Crystal  Symmetry  Theory  Remark  Heat of formation [eV atom⁻¹]  observed
Cu2In  No. 139  MS-B86bl  doubtful: it includes the strain energy of another functional's geometry  0.02  Cu2In (η, P63/mmc): formation enthalpy = -24 kJ/mol